Computed values

- Rb<sub>2</sub>Mg<sub>5</sub>Tl<sub>3</sub> intermetallic (space group #139): r2SCAN meta-GGA intensity reflection coefficient at 450 nm 63 %, intensity reflection coefficient at 550 nm 62 %, intensity reflection coefficient at 633 nm 61 %, intensity reflection coefficient at 650 nm 62 %
- BaSiF6 (space group R-3m): r2SCAN shifted to the HSE06 gap n<sub>o</sub>(589 nm) 1.46, refractive index n in the crystallographic c direction at λ = 589 nm 1.48